First-principles data

FeCrIrO6 (P-31c), at 300 K | r2SCAN+U | frequency below which heat is carried in 100 nm grains (50%) 90 cm-1 | frequency below which heat is carried in 100 nm grains (90%) 218 cm-1
Sr2Fe3O3Se2 (Pbam, no. 55), at 600 K | r²SCAN | frequency below which heat is carried in 100 nm grains (50%) 65 cm-1 | frequency below which heat is carried in 100 nm grains (90%) 235 cm-1
AsSBr (P21/c, no. 14), at 300 K | r2SCAN+rVV10 | frequency below which heat is carried in 100 nm grains (50%) 37 cm-1 | frequency below which heat is carried in 100 nm grains (90%) 137 cm-1
indium(II) sulfide (InS) (C2/m, no. 12), at 300 K | r2SCAN+rVV10 | frequency below which heat is carried in 100 nm grains (50%) 61 cm-1 | frequency below which heat is carried in 100 nm grains (90%) 118 cm-1
MgTa2O6 (Pbcn), at 600 K | r²SCAN | frequency below which heat is carried in 100 nm grains (50%) 70 cm-1 | frequency below which heat is carried in 100 nm grains (90%) 300 cm-1
InCr2VO6 (R3, no. 146), at 300 K | r2SCAN+U | frequency below which heat is carried in 100 nm grains (50%) 95 cm-1 | frequency below which heat is carried in 100 nm grains (90%) 268 cm-1
GaGeAsSe (P3m1, no. 156), at 300 K | r2SCAN+rVV10 | frequency below which heat is carried in 100 nm grains (50%) 70 cm-1 | frequency below which heat is carried in 100 nm grains (90%) 119 cm-1
actinium(III) chloride (AcCl3) (P63/m, no. 176), at 600 K | r2SCAN+rVV10 | frequency below which heat is carried in 100 nm grains (50%) 44 cm-1 | frequency below which heat is carried in 100 nm grains (90%) 127 cm-1
Ba3LaBiS6 (R-3c), at 600 K | r2SCAN+rVV10 | frequency below which heat is carried in 100 nm grains (50%) 41 cm-1 | frequency below which heat is carried in 100 nm grains (90%) 127 cm-1
magnesium selenate (MgSeO4) (Pnma, no. 62), at 300 K | r²SCAN | frequency below which heat is carried in 100 nm grains (50%) 85 cm-1 | frequency below which heat is carried in 100 nm grains (90%) 287 cm-1
CaLaGaO4 (Pnma, no. 62), at 300 K | r²SCAN | frequency below which heat is carried in 100 nm grains (50%) 71 cm-1 | frequency below which heat is carried in 100 nm grains (90%) 197 cm-1
NaBa3NbO6 (R-3c), at 300 K | r²SCAN | frequency below which heat is carried in 100 nm grains (50%) 54 cm-1 | frequency below which heat is carried in 100 nm grains (90%) 187 cm-1
InB5O8(OH)2 (C2), at 600 K | r²SCAN | frequency below which heat is carried in 100 nm grains (50%) 118 cm-1 | frequency below which heat is carried in 100 nm grains (90%) 457 cm-1
CrWF6 (R-3, no. 148), at 600 K | r2SCAN+U | frequency below which heat is carried in 100 nm grains (50%) 60 cm-1 | frequency below which heat is carried in 100 nm grains (90%) 162 cm-1
barium tellurate (BaTeO4) (P21/c, no. 14), at 300 K | r²SCAN | frequency below which heat is carried in 100 nm grains (50%) 55 cm-1 | frequency below which heat is carried in 100 nm grains (90%) 330 cm-1
Sr6YSc(BO3)6 (R-3, no. 148), at 600 K | r²SCAN | frequency below which heat is carried in 100 nm grains (50%) 54 cm-1 | frequency below which heat is carried in 100 nm grains (90%) 263 cm-1
ordered CdTe0.5Se0.5 (R3m, no. 160), at 300 K | r2SCAN+rVV10 | frequency below which heat is carried in 100 nm grains (50%) 34 cm-1 | frequency below which heat is carried in 100 nm grains (90%) 89 cm-1
LiRhS4 (P21/c), at 600 K | r²SCAN | frequency below which heat is carried in 100 nm grains (50%) 100 cm-1 | frequency below which heat is carried in 100 nm grains (90%) 192 cm-1
ZnInF6 (R-3, no. 148), at 300 K | r²SCAN | frequency below which heat is carried in 100 nm grains (50%) 56 cm-1 | frequency below which heat is carried in 100 nm grains (90%) 187 cm-1
Sc4N2S3 (C2/m, no. 12), at 300 K | r²SCAN | frequency below which heat is carried in 100 nm grains (50%) 116 cm-1 | frequency below which heat is carried in 100 nm grains (90%) 265 cm-1
langasite-type barium tantalum gallium silicate, at 300 K | r²SCAN | frequency below which heat is carried in 100 nm grains (50%) 51 cm-1 | frequency below which heat is carried in 100 nm grains (90%) 188 cm-1
pyrochlore mercury pyroantimonate, at 300 K | r²SCAN | frequency below which heat is carried in 100 nm grains (50%) 98 cm-1 | frequency below which heat is carried in 100 nm grains (90%) 306 cm-1
Cu4TiTe4 (I-42m, no. 121), at 300 K | r²SCAN | frequency below which heat is carried in 100 nm grains (50%) 41 cm-1 | frequency below which heat is carried in 100 nm grains (90%) 75 cm-1
Gd5As2O10I (C2/m, no. 12), at 300 K | r²SCAN | frequency below which heat is carried in 100 nm grains (50%) 66 cm-1 | frequency below which heat is carried in 100 nm grains (90%) 362 cm-1